BaPt2Ga5 (Immm) by r²SCAN -> Ba 5p orbital occupancy per atom 5.9, occupied Ba 5p band center relative to the Fermi level -13.45 eV, Pt 5d orbital occupancy per atom 8.9, occupied Pt 5d band center relative to the Fermi level -4.01 eV, Ga 4s orbital occupancy per atom 1.2, occupied Ga 4s band center relative to the Fermi level -6.42 eV
Ni1 P2 Sr1 W1 (I-4m2) by r²SCAN -> W 5d orbital occupancy per atom 5.4, occupied W 5d band center relative to the Fermi level -3.02 eV, Ni 3d orbital occupancy per atom 8.9, occupied Ni 3d band center relative to the Fermi level -2.22 eV, P 3p orbital occupancy per atom 3.9, occupied P 3p band center relative to the Fermi level -4.34 eV
Ag2 Br8 Ru1 Tl1 (P2/m) by r2SCAN+rVV10 -> Tl 6s orbital occupancy per atom 1.3, occupied Tl 6s band center relative to the Fermi level -6.37 eV, Tl 6p orbital occupancy per atom 1.3, Ag 4d orbital occupancy per atom 9.9, occupied Ag 4d band center relative to the Fermi level -2.82 eV, Ru 4d orbital occupancy per atom 6.9
Ru5 Si3 (Cm) by r²SCAN -> Ru 4d orbital occupancy per atom 7.4, occupied Ru 4d band center relative to the Fermi level -3.05 eV, Si 3p orbital occupancy per atom 2.6, occupied Si 3p band center relative to the Fermi level -4.86 eV
Bi1 S2 Se3 Y6 (C2/m) by r²SCAN -> Y 4d orbital occupancy per atom 2.1, Bi 6s orbital occupancy per atom 1.5, occupied Bi 6s band center relative to the Fermi level -11.75 eV, Bi 6p orbital occupancy per atom 3.8, occupied Bi 6p band center relative to the Fermi level -3.01 eV, Se 4p orbital occupancy per atom 4.7
C10H24Br3HgN (P-1) by r2SCAN+rVV10 -> N 2p orbital occupancy per atom 3.0, N 2p-band center vs. VBM (occupied states) -6.72 eV, H 1s orbital occupancy per atom 0.7, H 1s-band center vs. VBM (occupied states) -4.89 eV, Hg 5d orbital occupancy per atom 10, Hg 5d-band center vs. VBM (occupied states) -5.40 eV
cesium neptunate (Cs2NpO4) (I4/mmm) by r2SCAN+U -> Cs 5p orbital occupancy per atom 5.9, Cs 5p-band center vs. VBM (occupied states) -7.29 eV, Np 6d orbital occupancy per atom 1.7, Np 6d-band center vs. VBM (occupied states) -3.13 eV, Np 5f orbital occupancy per atom 3.6, Np 5f-band center vs. VBM (occupied states) -1.47 eV
Ac4 Cr3 Mg1 O12 (P-1) by r2SCAN+U -> O 2p orbital occupancy per atom 4.9, O 2p-band center vs. VBM (occupied states) -3.08 eV
C11H9ClCuN9 (P21/m) by r2SCAN+rVV10 -> H 1s orbital occupancy per atom 0.6, H 1s-band center vs. VBM (occupied states) -6.28 eV, Cl 3p orbital occupancy per atom 5.6, Cl 3p-band center vs. VBM (occupied states) -3.05 eV
Au1 C2 In1 Nb4 (P-6m2) by r²SCAN -> Nb 4d orbital occupancy per atom 4.1, occupied Nb 4d band center relative to the Fermi level -3.12 eV, Au 5d orbital occupancy per atom 9.5, occupied Au 5d band center relative to the Fermi level -4.75 eV, In 5s orbital occupancy per atom 1.1, occupied In 5s band center relative to the Fermi level -5.97 eV
Au1 Rh1 Zn1 (P63/mmc) by r²SCAN -> Rh 4d orbital occupancy per atom 8.8, occupied Rh 4d band center relative to the Fermi level -1.79 eV, Au 5d orbital occupancy per atom 9.7, occupied Au 5d band center relative to the Fermi level -4.57 eV, Zn 3d orbital occupancy per atom 10, occupied Zn 3d band center relative to the Fermi level -7.08 eV
In10 Pt1 S10 (Pbam) by r2SCAN+rVV10 -> Pt 5d orbital occupancy per atom 8.9, Pt 5d-band center vs. VBM (occupied states) -2.99 eV, In 5s orbital occupancy per atom 1.1, In 5s-band center vs. VBM (occupied states) -4.83 eV, In 5p orbital occupancy per atom 1.5, S 3p orbital occupancy per atom 4.6
La6 Pt1 Te5 (C2/m) by r2SCAN+rVV10 -> Te 5s orbital occupancy per atom 1.6, occupied Te 5s band center relative to the Fermi level -11.97 eV, Te 5p orbital occupancy per atom 4.4, occupied Te 5p band center relative to the Fermi level -3.68 eV
C12H17NS2 (P21) by r2SCAN+rVV10 -> S 3p orbital occupancy per atom 4.0, S 3p-band center vs. VBM (occupied states) -2.45 eV
Al1 As4 Ca3 Na3 (P63mc) by r2SCAN+rVV10 -> Al 3p orbital occupancy per atom 2.1, As 4s orbital occupancy per atom 1.7, As 4s-band center vs. VBM (occupied states) -9.92 eV, As 4p orbital occupancy per atom 4.7, As 4p-band center vs. VBM (occupied states) -1.62 eV
Hf4 N2 Pd1 (Cmcm) by r²SCAN -> Hf 5d orbital occupancy per atom 2.7, occupied Hf 5d band center relative to the Fermi level -2.84 eV, Pd 4d orbital occupancy per atom 9.1, occupied Pd 4d band center relative to the Fermi level -4.21 eV, N 2p orbital occupancy per atom 4.1, occupied N 2p band center relative to the Fermi level -5.28 eV
Rb3UPu2S6 (C2/m) by r2SCAN+rVV10 -> Pu 5f orbital occupancy per atom 5.4, Pu 5f-band center vs. VBM (occupied states) -1.08 eV, S 3p orbital occupancy per atom 4.7, S 3p-band center vs. VBM (occupied states) -3.50 eV
Sc7Ga2Te2 (Imm2) by r²SCAN -> Sc 3d orbital occupancy per atom 1.9, occupied Sc 3d band center relative to the Fermi level -1.51 eV, Ga 4s orbital occupancy per atom 1.3, occupied Ga 4s band center relative to the Fermi level -6.52 eV, Ga 4p orbital occupancy per atom 2.9, occupied Ga 4p band center relative to the Fermi level -1.83 eV
CeCm4N5 (R-3m) by r²SCAN -> number of electrons in occupied 5f states per curium atom 7.1, centroid of the occupied Cm 5f PDOS (EF = 0) -2.89 eV, N 2p orbital occupancy per atom 4.0, occupied N 2p band center relative to the Fermi level -2.96 eV
W2FeIr9 (P4/mmm) by r²SCAN -> W 5d orbital occupancy per atom 4.8, occupied W 5d band center relative to the Fermi level -4.15 eV, Fe 3d orbital occupancy per atom 6.4, occupied Fe 3d band center relative to the Fermi level -3.86 eV, Ir 5d orbital occupancy per atom 7.9, occupied Ir 5d band center relative to the Fermi level -3.79 eV
CsLiAuSb (R3m) by r2SCAN+rVV10 -> Sb 5p orbital occupancy per atom 4.4, occupied Sb 5p band center relative to the Fermi level -3.05 eV
Li1 O6 Ta1 Te1 (R3) by r²SCAN -> Ta 5d orbital occupancy per atom 2.3, Ta 5d-band center vs. VBM (occupied states) -3.65 eV, Te 5s orbital occupancy per atom 0.6, Te 5s-band center vs. VBM (occupied states) -9.50 eV, Te 5p orbital occupancy per atom 1.2, Te 5p-band center vs. VBM (occupied states) -5.63 eV
C5H4N6O4 (Pca21) by r2SCAN+rVV10 -> C 2p orbital occupancy per atom 2.4, C 2p-band center vs. VBM (occupied states) -5.10 eV, H 1s orbital occupancy per atom 0.6, H 1s-band center vs. VBM (occupied states) -5.04 eV, O 2p orbital occupancy per atom 4.2, O 2p-band center vs. VBM (occupied states) -3.98 eV
Ga1 Ir2 Mg1 (P4/mmm) by r²SCAN -> Ir 5d orbital occupancy per atom 8.3, occupied Ir 5d band center relative to the Fermi level -2.50 eV, Ga 4s orbital occupancy per atom 1.1, occupied Ga 4s band center relative to the Fermi level -7.65 eV, Ga 4p orbital occupancy per atom 2.4, occupied Ga 4p band center relative to the Fermi level -4.21 eV